DFT results

Within OFR2, ordered AlP₀.₅As₀.₅ (Pmn2₁) (+1.2% [010] uniaxial strain) is found to have an orientationally averaged effective hole mass (harmonic average) of 0.393 m₀.
Within DFT-PBEsol, Ba2SrSn2O7 (I4/mmm) (at 5 GPa) is found to have an average electron effective mass of 0.37 m₀.
scheelite strontium tungstate (+3% [110] uniaxial strain) was studied in DFT (r2SCAN) (remark: doubtful), where its orientationally averaged effective hole mass (harmonic average) equals 2.448 m₀.
KRuF₂Cl₂ (P4/mmm) was studied in DFT-PBEsol, where its magnetic moment equals 0.18 Bohr magnetons per atom.
Within TPSS, BAlN₂ (Pca2₁) (+3% (001) biaxial strain) is found to have an orientationally averaged effective hole mass (harmonic average) of 0.683 m₀, a strain energy E_s of 24.05 meV per atom and a mean in-plane stress σ_∥ (positive = tensile) of 15.53 GPa.
Within MACE-MPA-0 (machine-learned potential), La₄Pb₂O (I4/mmm) is found to have a G_Hill of 21.97 GPa, a Young's modulus (Voigt–Reuss–Hill average) of 57.10 GPa, an elastic constant C11 of 89.10 GPa, an elastic constant C12 of 33.98 GPa, an elastic constant C13 of 27.78 GPa and an elastic constant C33 of 73.63 GPa.
YScCu2Te4 (P2/m) was studied in WC, where its median photon energy of the optical transitions equals 2.767 eV.
Mg3Sn4GeO8 (Pm) (at 1.5 GPa) was studied in rev-vdW-DF2, where its longest Mg bond length in the first coordination shell equals 2.209 angstrom and its volumetric change equals -3.486 %.